slab of Si(110) whose top-layer atoms are each capped with one H, etch step (*Si)Si(OH)3 + HF(g) → *SiH + SiF(OH)3(g) (HF breaking the last Si-Si back bond; once the site has reacted with 2 H2O), simulation box with 1.25 nm² in-plane area
functional: RPBE//r2SCAN+rVV10
remark: not checked against measurements; may include the relief of strain in an etched pit
reaction energy (from the separated reactants to the separated products): -3.81 eV
reaction energy (from the separated reactants to the adsorbed products, before desorption): -3.49 eV
desorption energy of the gaseous product: -0.31 eV

cyclo[CH(SiCl3)CHCHCHCH] adsorbed on Si/Ti-terminated C54-TiSi2(131) (axes a < b < c)
functional: RPBE//rev-vdW-DF2
remark: the same calculation in rev-vdW-DF2 missed its lab check; some starts fell apart, so it may be short-lived
adsorption energy (negative if bound): -0.20 eV
formation energy (against HCl(g), SiH4(g), CH4(g) and H2(g)): 4.31 eV